With r2SCAN+rVV10, we obtain for FeN (iron mononitride) (F-43m) a calculated electronic band gap of 0.1 eV.

Calculations on GeI<sub>2</sub>Br<sub>2</sub> (C2/c) with r2SCAN+rVV10 yield a heat of formation of -0.5 eV/atom.

Calculations on Bi<sub>4</sub>Ca<sub>8</sub>H<sub>2</sub>O (I4/mmm) with r2SCAN+rVV10 yield a G of 33 GPa and a Young's modulus (Y) of 80 GPa.

Calculations on the (1 1 0) surface plane of InPtTi<sub>6</sub> (Pm-3) with r²SCAN yield a surface energy γ of 2.0 J/m².